Computed values

r2SCAN+rVV10 gives a randomly substituted solid solution of Cu$_{2}$HgSnTeS$_{3}$ [I$\bar{4}$2m] a formation enthalpy of -0.3 eV per atom.